TiNbAlC (P63mc) by revPBE (remark: doubtful: it includes the strain energy of another functional's geometry) => relative energy E_rel (reference: P-3m1 ordering) -21.47 meV/atom
Cu2AlGaO4 (P-31m) by vdW-DF-C09 (remark: doubtful: it includes the strain energy of another functional's geometry) => relative energy E_rel (reference: P-3m1 ordering) -3.373 meV/atom
ZrTaAlC (P63mc) by DFT-LDA (remark: doubtful) => relative energy E_rel (reference: P-3m1 ordering) -41.17 meV/atom
Cu2InAlO4 (P312) by DFT (PBE) => relative energy E_rel (reference: P-3m1 ordering) -52.43 meV/atom
Cu2InScO4 (P-31m) by DFT (PBE) => relative energy E_rel (reference: P-3m1 ordering) 17.43 meV/atom, directionally averaged hole effective mass (harmonic mean) 2.529 m_e
HfNbAlC (P-6m2), P-6m2 ordering, 33% unlike pairs by DFT (PBE) (remark: doubtful) => relative energy E_rel (reference: P-3m1 ordering) -19.55 meV/atom
YInN2 (R-3m) by PW91 (remark: doubtful: it includes the strain energy of another functional's geometry) => relative energy E_rel (reference: P-3m1 ordering) -11.55 meV/atom
HfMo2N3 (P-6m2) by r2SCAN meta-GGA (remark: doubtful: it includes the strain energy of another functional's geometry) => relative energy E_rel (reference: P-3m1 ordering) 16.08 meV/atom